Computed values

formula & symmetry & theory & calculated density [g/cm³] & cohesive energy [eV/atom] \\
\hline
thorium ditelluride (ThTe$_2$) & P$\bar{3}$m1 & r2SCAN+rVV10 & 6.74 & 5.13 \\